First-principles data

hybrid DFT (HSE06) run on monoclinic PbCs2Te2 (P2_1/c, no. 14) finished: computed least direct gap = 1.76 eV, computed band gap with spin-orbit coupling = 1.37 eV
r²SCAN+rVV10 run on tetragonal CaLi2SiSe4 (I-42m, no. 121) finished: bulk modulus = 41 GPa
r²SCAN+U run on monoclinic V3TiO9 (C2/m, no. 12) finished: formation energy = -2.55 eV/atom
DFT (r2SCAN) run on cubic AgBC4N4 (P-43m, no. 215) finished: density = 1.95 g/cm³, energy above competing phases = 585 meV/atom, cohesive energy = 5.56 eV/atom; vs measured: density 1.964 g/cm³ (cubic, X-ray density)
r²SCAN+rVV10 run on rhombohedral Sr2NBr (R-3m, no. 166) finished: net magnetic moment = 0.00 μB/atom
DFT (r2SCAN) run on orthorhombic ZnTi3O (Cmcm, no. 63) finished: elongation of the equilibrium shape = 1.04, flatness of the equilibrium shape = 1.03, share of the equilibrium shape on its main form of face = 33 %, mean surface energy of the equilibrium shape = 2.014 J/m², formation energy of a 5 nm particle = -1.090 eV per atom, sphericity of the equilibrium shape = 0.95
hybrid DFT (HSE06) run on triclinic NbCr7Cs24O28 (P1, no. 1) finished: formation energy = -1.75 eV/atom
DFT (r2SCAN) run on tetragonal Al3Mn (I4/mmm, no. 139) finished: largest atomic moment = 2.90 μB, magnetisation = 0.00 T, size of the spin polarisation at Fermi level = 0.00 %, lead of parallel spins over the best other order = -39 meV per magnetic atom
DFT (r2SCAN) run on tetragonal Cu3SbTe4(102) surface (I-42m, no. 121) finished: surface energy = 0.28 J/m2
DFT (r2SCAN) run on orthorhombic ordered CuGa0.5Al0.5Se2 (P222_1, no. 17) finished: density = 5.16 g/cm³, energy above competing phases = 1 meV/atom, cohesive energy = 3.70 eV/atom
r²SCAN+rVV10 run on tetragonal Al2SiS (I-42d, no. 122) finished: volume = 21.5 Å³/atom
r²SCAN+rVV10 run on tetragonal ordered MgSe0.2S0.8(110) surface (I4/mmm, no. 139) finished: surface energy = 0.58 J/m2
DFT (r2SCAN) run on monoclinic V3RbO8 (P2_1/m, no. 11) finished: density = 3.66 g/cm³, energy above competing phases = -9 meV/atom, cohesive energy = 5.65 eV/atom
G0W0 with the Wannier-Mott model (from r²SCAN) run on antifluorite Mg2C (remark: estimated for the indirect exciton, with the direct one at 2.46 eV, and with the binding by the Wannier-Mott model) finished: computed optical gap by G0W0 and the Bethe-Salpeter equation = 1.61 eV
DFT (r2SCAN) run on CePt4B (P6/mmm), (0001) surface finished: surface energy = 1.56 J/m2
HSE06+D3 run on Sb2SiTe4 (R-3m) finished: formation energy = -0.03 eV/atom
DFT (r2SCAN) run on CoNi2 (Immm), interstitial H finished: binding energy of one added H atom = -0.25 eV, volume that one added H atom takes up = 2.0 Å³
hybrid DFT (HSE06) run on K3TmV2O8 (P-3m1) (remark: 4f levels left out) finished: computed band gap = 4.98 eV
DFT (r2SCAN) run on monoclinic Ti3Sc2Ge4 (P2_1/c, no. 14), face: (1 0 0), rich: Sc finished: surface energy of the lowest termination of (100) at the Sc-rich limit = 1.47 J/m², work function of the lowest termination of (100) at the Sc-rich limit = 4.80 eV
DFT (r2SCAN) run on MnCoGa (P-3m1), (11-20) surface finished: surface energy = 1.76 J/m2
DFT (r2SCAN) run on BaSn2S5 (Pccn), (112) surface finished: surface energy = 0.36 J/m2
DFT (r2SCAN) run on cubic SnRhTi(100) surface (F-43m, no. 216) finished: surface energy = 1.41 J/m2
hybrid DFT (HSE06) run on rhombohedral SnSb2Te4 (R-3m, no. 166) finished: computed band gap = 0.55 eV
r²SCAN+rVV10 run on triclinic C4H6ON2S2 (P-1, no. 2) finished: formation energy = -0.11 eV/atom